Simulation summary

DFT (PBEsol) run on LaZn3Si2 (P6/mmm), neutral La vacancy, 36-atom cell finished: mean outward NN displacement Δr around the defect = 0.011 Å, max. displacement of host atoms = 0.322 Å
DFT (PBE) run on B2 KI(1 1 0), film 12.3 angstroms in thickness finished: E_vac − E_VBM = 5.04 eV; vs experiment: KI (Fm-3m): ionisation energy = 7.3 eV (photoemission threshold)
r2SCAN+D3(BJ) run on SnSSe (Cm), sheet, 1 layer finished: cleavage energy Ecl = 0.28 J m-2
RPBE run on trigonal Li2SnF6(10-10) (P-31m), film 8.7 angstroms in thickness finished: calculated direct gap Eg,dir = 4.591 eV
PBE+D3(BJ) run on Mg6SbPAs2 (Fmm2) (remark: doubtful: it includes the strain energy of another functional's geometry) finished: excess enthalpy over a mechanical mixture of Pm Mg3PAs and Pm Mg3SbAs = -7.136 meV per atom
DFT-LDA run on hexagonal Mg2PCl(11-20) (P-6m2), film 13.4 angstroms in thickness finished: E_vac − E_VBM = 5.16 eV
DFT (PBEsol) run on monoclinic ordered Ge0.4Si0.6 (C2/m), V_Si^× (site 2 of 3), 30 atoms per supercell finished: mean outward NN displacement Δr around the defect = -0.530 Å, max. displacement of host atoms = 2.002 Å
DFT-LDA run on tetragonal ordered PbSnSTe0.75Se0.25 (I4/mmm) finished: mean atomic volume = 27.4 Å3/atom
DFT (r2SCAN) run on monoclinic HfTa2Nb3N6 (Pm) finished: mean atomic volume = 10.8 Å3/atom
MACE-MPA-0 (machine-learned potential) run on rocksalt ZrN(0 0 1) (Fm-3m), film 15.9 angstroms in thickness finished: γ_surf = 1.40 J m-2
DFT (PBEsol) run on rocksalt ZnO finished: unit-cell edge length a = 4.267 Å, density = 6.956 g/cm³, average distance from each atom to its closest neighbor = 2.134 Å, minimum interatomic distance = 2.134 Å; vs experiment: a = 4.28 Å (rock-salt (NaCl), metastable, retained after pressure release, energy-dispersive X-ray diffraction), density = 6.91 g/cm³ (rock salt)
DFT (PBE) run on trigonal YScAlN3 (P3m1) finished: unit-cell edge length a = 3.207 Å, unit-cell edge length c = 7.771 Å
DFT (PBE) run on monoclinic SnPbSi3CGe4(0 1 0) (Cm), film 3.9 angstroms in thickness finished: E_vac − E_VBM = 4.86 eV
DFT (PBE) run on tetragonal Ti2NbN3(0 0 1) (I4/mmm), film 12.9 angstroms in thickness finished: average distance from each atom to its closest neighbor = 2.089 Å, height difference between the highest and lowest nuclei in the film = 10.92 Å, minimum interatomic distance = 2.008 Å
DFT (PBEsol) run on rhombohedral ordered MgTe0.25Se0.75(11-20) (R3m), film 10.8 angstroms in thickness finished: γ_surf = 0.43 J m-2
PBE+D3(BJ) run on hexagonal GeO2(0001), film 11.4 angstroms in thickness finished: E_vac − E_VBM = 8.24 eV